r2SCAN + SOC gives C10H10Br2Cl6N2Sn [P21/c] a spin splitting of the valence band of 0.00 meV, a linear spin-splitting coefficient for holes of 0.00 eV Å, a spin splitting of the conduction band of 0.00 meV and a conduction band spin splitting parameter α_c of 0.00 eV Å. r2SCAN + SOC predicts that C4H8F4MoN2O4Zn [P3121] has a spin splitting of the valence band of 0.00 meV and a spin splitting of the conduction band of 5 meV. r2SCAN + SOC gives Sr2AcSbO6 [P21/c] a spin splitting of the valence band of 0.00 meV, a linear spin-splitting coefficient for holes of 0.00 eV Å, a spin splitting of the conduction band of 0.00 meV and a conduction band spin splitting parameter α_c of 0.00 eV Å. r2SCAN + SOC gives Cs3TlAu6S5 [P31m] a spin splitting of the valence band of 7 meV and a spin splitting of the conduction band of 1 meV. r2SCAN + SOC gives LaHf2F11 [Ibam] a spin splitting of the valence band of 0.00 meV, a linear spin-splitting coefficient for holes of 0.00 eV Å, a spin splitting of the conduction band of 0.00 meV and a conduction band spin splitting parameter α_c of 0.00 eV Å. r2SCAN + SOC gives FrSnAs [P63mc] a spin splitting of the valence band of 150 meV, a spin splitting of the conduction band of 110 meV and a conduction band spin splitting parameter α_c of 1.2 eV Å. r2SCAN + SOC predicts that Ag3NbCl2F6 [C2/m] has a spin splitting of the valence band of 0.00 meV, a linear spin-splitting coefficient for holes of 0.00 eV Å, a spin splitting of the conduction band of 0.00 meV and a conduction band spin splitting parameter α_c of 0.00 eV Å. r2SCAN + SOC predicts that C13H10N2O3 [P-1] has a spin splitting of the valence band of 0.00 meV, a linear spin-splitting coefficient for holes of 0.00 eV Å, a spin splitting of the conduction band of 0.00 meV and a conduction band spin splitting parameter α_c of 0.00 eV Å. r2SCAN + SOC predicts that CsRbMgBr4 [P21/m] has a spin splitting of the valence band of 0.00 meV, a linear spin-splitting coefficient for holes of 0.00 eV Å, a spin splitting of the conduction band of 0.00 meV and a conduction band spin splitting parameter α_c of 0.00 eV Å. r2SCAN + SOC predicts that MgAlH5 [C2221] has a spin splitting of the valence band of 0.00 meV and a spin splitting of the conduction band of 0.00 meV. r2SCAN + SOC predicts that Na4Cd3Se5 [Pnma] has a spin splitting of the valence band of 0.00 meV, a linear spin-splitting coefficient for holes of 0.00 eV Å, a spin splitting of the conduction band of 0.00 meV and a conduction band spin splitting parameter α_c of 0.00 eV Å. r2SCAN + SOC gives SrCo2O4 [Pmmn] a spin splitting of the valence band of 0.00 meV, a linear spin-splitting coefficient for holes of 0.00 eV Å, a spin splitting of the conduction band of 0.00 meV and a conduction band spin splitting parameter α_c of 0.00 eV Å. r2SCAN + SOC predicts that AlSbO4 [I41md] has a spin splitting of the valence band of 0.00 meV, a spin splitting of the conduction band of 0.00 meV and a conduction band spin splitting parameter α_c of 0.06 eV Å. r2SCAN + SOC gives TlCuHfS3 [Cmcm] a spin splitting of the valence band of 0.00 meV, a linear spin-splitting coefficient for holes of 0.00 eV Å, a spin splitting of the conduction band of 0.00 meV and a conduction band spin splitting parameter α_c of 0.00 eV Å. r2SCAN + SOC predicts that Ba2Ca2Sb2S [I4/mmm] has a spin splitting of the valence band of 0.00 meV, a linear spin-splitting coefficient for holes of 0.00 eV Å, a spin splitting of the conduction band of 0.00 meV and a conduction band spin splitting parameter α_c of 0.00 eV Å. r2SCAN + SOC gives CsAtBr4 [C2/c] a spin splitting of the valence band of 0.00 meV, a linear spin-splitting coefficient for holes of 0.00 eV Å, a spin splitting of the conduction band of 0.00 meV and a conduction band spin splitting parameter α_c of 0.00 eV Å. r2SCAN + SOC gives MgZnGeO4 [P4122] a spin splitting of the valence band of 0.00 meV and a spin splitting of the conduction band of 0.00 meV. r2SCAN + SOC predicts that Ca3SnSe4 [Cmmm] has a spin splitting of the valence band of 0.00 meV, a linear spin-splitting coefficient for holes of 0.00 eV Å, a spin splitting of the conduction band of 0.00 meV and a conduction band spin splitting parameter α_c of 0.00 eV Å. r2SCAN + SOC predicts that C19H16ClNO3 [P21] has a spin splitting of the valence band of 2 meV and a spin splitting of the conduction band of 0.00 meV. r2SCAN + SOC gives KYP4O12 [P21] a spin splitting of the valence band of 1 meV and a spin splitting of the conduction band of 0.00 meV. r2SCAN + SOC gives In8Te12S3 [C2/c] a spin splitting of the valence band of 0.00 meV, a linear spin-splitting coefficient for holes of 0.00 eV Å, a spin splitting of the conduction band of 0.00 meV and a conduction band spin splitting parameter α_c of 0.00 eV Å. r2SCAN + SOC gives C8H14O4 [P21/c] a spin splitting of the valence band of 0.00 meV, a linear spin-splitting coefficient for holes of 0.00 eV Å, a spin splitting of the conduction band of 0.00 meV and a conduction band spin splitting parameter α_c of 0.00 eV Å. r2SCAN + SOC predicts that Rb2Mo3O9(SeO3) [P63] has a spin splitting of the valence band of 0.00 meV and a spin splitting of the conduction band of 5 meV. r2SCAN + SOC gives K2UO3S [Immm] a spin splitting of the valence band of 0.00 meV, a linear spin-splitting coefficient for holes of 0.00 eV Å, a spin splitting of the conduction band of 0.00 meV and a conduction band spin splitting parameter α_c of 0.00 eV Å. r2SCAN + SOC gives pyromorphite (Pb5(PO4)3Cl) a spin splitting of the valence band of 0.00 meV, a linear spin-splitting coefficient for holes of 0.00 eV Å, a spin splitting of the conduction band of 0.00 meV and a conduction band spin splitting parameter α_c of 0.00 eV Å. r2SCAN + SOC gives C2H7NO3S [P21/c] a spin splitting of the valence band of 0.00 meV, a linear spin-splitting coefficient for holes of 0.00 eV Å, a spin splitting of the conduction band of 0.00 meV and a conduction band spin splitting parameter α_c of 0.00 eV Å. r2SCAN + SOC gives Sb2(SO4)3 [P21/c] a spin splitting of the valence band of 0.00 meV, a linear spin-splitting coefficient for holes of 0.00 eV Å, a spin splitting of the conduction band of 0.00 meV and a conduction band spin splitting parameter α_c of 0.00 eV Å. r2SCAN + SOC predicts that GaTiF5 [C2/c] has a spin splitting of the valence band of 0.00 meV, a linear spin-splitting coefficient for holes of 0.00 eV Å, a spin splitting of the conduction band of 0.00 meV and a conduction band spin splitting parameter α_c of 0.00 eV Å. r2SCAN + SOC gives Rb2Ga2O(BO3)2 [P21/c] a spin splitting of the valence band of 0.00 meV, a linear spin-splitting coefficient for holes of 0.00 eV Å, a spin splitting of the conduction band of 0.00 meV and a conduction band spin splitting parameter α_c of 0.00 eV Å. r2SCAN + SOC predicts that KGaTi2O6 [C2/c] has a spin splitting of the valence band of 0.00 meV, a linear spin-splitting coefficient for holes of 0.00 eV Å, a spin splitting of the conduction band of 0.00 meV and a conduction band spin splitting parameter α_c of 0.00 eV Å. r2SCAN + SOC gives Tl2PaTaO6 [Fm-3m] a spin splitting of the valence band of 0.00 meV, a linear spin-splitting coefficient for holes of 0.00 eV Å, a spin splitting of the conduction band of 0.00 meV and a conduction band spin splitting parameter α_c of 0.00 eV Å. r2SCAN + SOC predicts that Rb2AsF5 [Cmcm] has a spin splitting of the valence band of 0.00 meV, a linear spin-splitting coefficient for holes of 0.00 eV Å, a spin splitting of the conduction band of 0.00 meV and a conduction band spin splitting parameter α_c of 0.00 eV Å.